## splitting of CHCCHCHCHC* into co-products CCHCHCHC* and CH* on the (111) face of iridium
r²SCAN+rVV10//rev-vdW-DF2 results
remark: not checked against measurements
ΔEr (each adsorbed species calculated separately): -0.56 eV

## reaction Ru(C6H6)(chd)* → Ru(cyclo[CH2CHCHCHCHCH])(C6H6)* + H* on Ru(0001) precovered with 7.5 H per nm², 1.59 nm² cell, chd: 1,3-cyclohexadiene
RPBE//rev-vdW-DF2 results
remark: any barrier to entering the layer is left out
Ea,app (from the gas-phase reactant): 1.25 eV

## porous OSG low-k dielectric (SiCOH) with Si:CH3 = 3:2 (represented by Si₂₇C₁₈O₄₅H₅₄), reaction Si-CH3 + HCl → Si-Cl + CH4 of one molecule with one Si-CH3 bond, at one 1.84 Å bond picked for a low transition state, with the attacked Si bonded to O at 1.61, O at 1.63, O at 1.63 and C at 1.84 Å, and the leaving C to 3 H and 1 Si at angles of 111°, 111° and 112° to the bond, with the molecule beside it, before it reacts
r²SCAN+rVV10 results
remark: the glass is a bond-switching model
Si···C separation of the attacked centre and the leaving atom: 1.84 Å
interatomic distance from the attacked Si center to the Cl of the reacting molecule: 4.66 Å
interatomic distance between the reacting molecule's Cl and the migrating H: 1.30 Å
distance between the leaving C and the transferred H: 5.68 Å

## cubic (zinc blende) Al₀.₇₅Sc₀.₂₅N with compensating V_cation and V_N at 4.17% and 4.17% of their respective sublattices, stress-free, one quasi-random Al34Sc12N46 cell
DFT (LDA) results
lattice parameter a: 4.438 Å

## 180° (010) wall between ferroelectric domains of Pca21 orthorhombic ZrO₂, with the tetragonal pattern reversed and the polar layers shifted by half a cell, at +1% biaxial strain across the polar axis
HSE06 on r²SCAN+rVV10 geometries results
remark: not checked against measurements
domain wall formation energy (DWE): 245.6 mJ/m²
barrier for the whole wall to move one step, with oxygen staying in its cation tetrahedron: 311.9 mJ/m²

## rhombohedral Ga1 In1 O4 Zn1 in R3m, substitutional K on the In site
DD-RSH-CAM results
remark: the host's gap may be too wide
(0/-1) acceptor level above the valence band: 1.09 eV
(0/-1) acceptor level below the conduction band: 3.38 eV
(-1/-2) double acceptor level above the valence band: 2.40 eV
(-1/-2) double acceptor level below the conduction band: 2.06 eV

## amorphous Ga-Zn oxide (Ga:Zn = 1:2), Zn atom (bonded to 4 O; 3.36 Å from the defect) at interstitial H (charge +1; as a hydroxyl; nearest metals Zn at 2.5 Å, Zn at 2.7 Å, Zn at 2.8 Å, Ga at 2.8 Å and Ga at 3.1 Å)
HSE06 on r²SCAN geometries results
remark: such values missed their lab check; a learned potential made the glass; includes a lasting rearrangement of the glass
⁶⁷Zn quadrupole coupling constant (C_Q): -22.1 MHz

## tetragonal (P42/nmc) Hf0.5Zr0.5O2 with Ga on 6.25% of the cation sites and F on 3.12% of the anion sites, stress-free, one quasi-random Hf15Zr15Ga2O62F2 cell
DFT-HSE06 results
remark: not checked against measurements; the tetragonal cell is distorted, and is tetragonal only on average; the cell is held, and may deform if free
mean electronic dielectric constant: 4.46

## pair of neutral Ti and Br atoms in vacuum, lowest electronic state found, spin-unrestricted
scalar-relativistic r²SCAN results
expectation value of S² at a separation of 1.2 Å: 8.76
expectation value of S² at a separation of 1.3 Å: 1.21
expectation value of S² at a separation of 1.4 Å: 1.07
expectation value of S² at a separation of 1.5 Å: 1.03
expectation value of S² at a separation of 1.6 Å: 1.07
expectation value of S² at a separation of 1.8 Å: 1.21

## the reaction HCHO* → CH2* + O* on Si-terminated C49-TiSi2(021) (axes a < c < b)
r²SCAN+rVV10//rev-vdW-DF2 results
remark: the same calculation in rev-vdW-DF2 missed its lab check; the surface itself rearranges
energy barrier for the surface reaction from the adsorbed initial state: 0.67 eV

## one Pd atom on free-standing pristine monolayer 1H-WSe2, at 2% biaxial tension, at the transition state for passing through
r²SCAN+rVV10 results
distortion energy of the sheet: 5.29 eV

## amorphous indium-zinc oxide (1:2 In:Zn), In atom (neighbours O at 2.13, 2.14 and 2.15 Å; nearest metal Zn at 2.84 Å; 4.09 Å from the defect) with the most spin in its sphere at an O vacancy holding one H (charge 0; as H on metal; the missing O was bonded to 4 Zn; nearest metals Zn at 1.7 Å, Zn at 1.8 Å, Zn at 2.3 Å, Zn at 3.2 Å and Zn at 3.4 Å)
HSE06 on r²SCAN geometries results
remark: a learned potential made the glass; this form is never the stable one in HSE06
s-channel spin population in the atom's projector augmented-wave sphere: 0.202 electrons
p-projected spin density integrated over the atomic PAW sphere: 0.088 electrons
d-projected spin population within the atomic PAW sphere: -0.001 electrons